Computed values

- Mg3Zn4O7 (C2/m, #12), neutral missing Zn atom (v_Zn) (site 2 of 2), 28-atom host supercell: MS0 calculated largest gap near E_F 2.850 eV, calculated ε(lowest unoccupied) − ε(highest occupied) 0.000 eV
- Sc2PdCu (Fm-3m, #225), neutral Pd-on-Sc antisite defect (Pd_Sc), 32-atom host supercell: DFT-HSE06 DOS within ~0.4 eV of E_F 0.527 states/eV per atom
- ScIn4N5 (Cm, #8), neutral N interstitial (N_i), 30-atom host supercell: DFT-r2SCAN total magnetic moment per cell 1 μ_B, maximum local spin moment 0.308 μ_B
- rocksalt TiN (Fm-3m, #225), Pd substituting for Ti (Pd_Ti), with 6.25% palladium: DFT-r2SCAN DOS within ~0.4 eV of E_F 0.471 states/eV per atom
- IrCo2Ga (F-43m, #216), (110) surface plane, thickness t = 6.2 Å: DFT-HSE06 calculated energy band gap 0.00 eV
- TiBr2I (Ama2), neutral Ti-on-I antisite, 32-atom cell: optB88-vdW (remark: doubtful) total magnetic moment per cell 3.008 μ_B
- CaB12Sn (Fm-3m, #225), Al substituting for B (Al_B), 1 of 48 replaced: SevenNet-l3i5 (machine-learned potential) ΔE_sub 1.85 eV
- K2PbSnAs2 (P3m1, #156), neutral As-on-Sn antisite defect (As_Sn), 24-atom host supercell: DFT-HSE06 calculated ε(lowest unoccupied) − ε(highest occupied) 0.000 eV
- PdAuIn2 (Fm-3m, #225), (110) surface plane, thickness t = 9.4 Å: TM (remark: doubtful: it includes the strain energy of another functional's geometry) surface energy per unit area 0.93 J/m2
- SnPtS2Se2, neutral S-on-Se antisite defect (S_Se) (next to 1 Pt and 2 Sn) in a sheet, 36-atom supercell, referenced to the pure elements: DFT-PBEsol defect formation enthalpy ΔH_f -0.21 eV
- In5PAs2Sb2 (I-4m2, #119), (100) surface plane, thickness t = 8.8 Å: TM (remark: doubtful: it includes the strain energy of another functional's geometry) surface energy per unit area 0.50 J/m2
- RuRh2Ga3 (P-3m1, #164), neutral missing Rh atom (v_Rh) (site 3 of 3), 36-atom supercell, referenced to the pure elements: PET-MAD-S 1.6 (machine-learned potential) defect formation enthalpy ΔH_f 1.65 eV
- Pd3Ni3Ag2AuIn6 (R3, #146): r²SCAN-L (remark: doubtful: it includes the strain energy of another functional's geometry) mixing energy relative to PdNiAuIn2 and PdNiAgIn2 in the P3m1 structure 0.844 meV atom⁻¹
- In (I4/mmm), Bi substituting for In, 1 in 32: DFT-PBEsol DOS within ~0.4 eV of E_F 0.412 states/eV per atom
- α-AgAlO2, Ru substituting for Al (Ru_Al), 1 of 7 replaced: DFT-PBEsol ΔE_sub 6.21 eV
- CuIn2PSe2 (I-4m2, #119), (100) surface plane, thickness t = 6.2 Å: DFT-r2SCAN surface energy per unit area 0.62 J/m2
- Ga4Al2AsSb5 (P3m1, #156), Te substituting for Sb (Te_Sb) (site 3 of 5), 1 of 20 replaced: DFT-PBEsol (remark: doubtful) ΔE_sub 0.09 eV
- Ti5NbRu6 (Immm, #71), (001) surface plane, thickness t = 13.0 Å: DFT-HSE06 DOS within ~0.2 eV of E_F 0.446 states/eV per atom
- Nb4Pt (Fmmm, #69): DFT-PBEsol V/N 16.9 A^3/atom
- Zr2AgS4 (I41/amd, #141), Sc substituting for Zr (Sc_Zr), 1 of 8 replaced: PET-MAD-S 1.6 (machine-learned potential) ΔE_sub -1.22 eV
- In2Ga6AsPBi6 (Imm2, #44): PET-OMat-S (machine-learned potential) shear modulus (VRH average) 19.33 GPa, E_VRH 49.44 GPa, highest phonon frequency at q = 0 for the cell used in the calculation 273.5 cm⁻¹, mixing energy relative to InGa3AsBi3 and InGa3PBi3 in the Amm2 structure 0.109 meV atom⁻¹, VRH Poisson's ratio 0.279, polycrystalline longitudinal sound velocity 3.120 km/s
- Heusler MnCu2In, (110) surface plane, thickness t = 4.3 Å: DFT-PBEsol calculated energy band gap 0.00 eV
- Pt2SnBi (P-6m2, #187), (11-20) surface plane, thickness t = 6.4 Å: HSE12s work function φ 4.49 eV
- Sc4Au3Ge (R-3m), (10-10) surface, 5.5 Å film: r²SCAN+SOC DOS within ~0.2 eV of E_F 0.647 states/eV per atom